crystal & system & theory & remark & log₁₀ k₋ (k₋ in s⁻¹) at 125 °C & log₁₀ k₋ (k₋ in s⁻¹) at 400 °C \\
\hline
near-interface Ga dangling bond backed by three N, SiO$_2$ on the polar faces of Al$_{0.25}$Ga$_{0.75}$N & 0.6 Å into the Al0.25Ga0.75N from interface 1, the metal face, (0001), of Al0.25Ga0.75N against SiO2, total charge 0, reaction: among the atoms of Ga-Cl + H2O, a step that breaks Al-Cl and forms Al-O & r2SCAN+rVV10 + transition-state theory with a kT/h prefactor & one path at one site in one model; a more direct path may be much lower; may include a change elsewhere in the stack; not checked against measurements & -10.8 & -0.9 \\